Simulation summary

Ba$_{6}$GaN (R$\bar{3}$) by r2SCAN meta-GGA => volume 46 Å³ per atom
Br$_{6}$K$_{5}$Li (C2/m) by r2SCAN+rVV10 => mean Bader charge (K) 0.83 e, mean Bader charge (Li) 0.93 e, mean Bader charge (Br) -0.85 e